DFT results

* boron monoarsenide, 2D form: LDA (remark: without LO-TO splitting) ω_max(Γ) 847 cm⁻¹
* SrCuSb in P63/mmc, +1% biaxial strain in the (0001) plane: PBEsol volume per atom 25.4 Å³/atom
* niobia in I4/mmm: LDA (VWN) theoretical energy gap 0.97 eV [experiment: Nb2O5 (phase not stated): band gap = 3.4 eV (approximate)]
* In3Cu7 in C2, -2% uniaxial deformation along [010]: PET-OMAD-S (machine-learned potential) strain energy 1.908 meV per atom, uniaxial stress σ (positive in tension) -1.972 GPa
* ZnAg in Pm-3m, using the MnZn cell parameters: PBEsol ⟨dNN⟩ 2.546 Å, mean distance d_avg of the 8 nearest atoms from the Ag site 2.546 Å
* VLuO3 in Imma: PBEsol ρ 8.304 g/cm3, ⟨dNN⟩ 2.016 Å, a-axis lattice constant 5.378 Å, unit-cell edge length b 7.700 Å, c-axis lattice parameter 5.291 Å, mean distance d_avg of the 5 nearest atoms from the Lu site 2.225 Å
* PdNi3Ge2Si2 in Pm: TPSS N(E) within ~0.2 eV of EF 0.309 states/eV per atom
* TaK3O8 in I-42m, +1.5% equibiaxial strain in (001), other strain components zero: PBEsol strain energy 2.170 meV per atom, mean in-plane stress (negative in compression) 1.463 GPa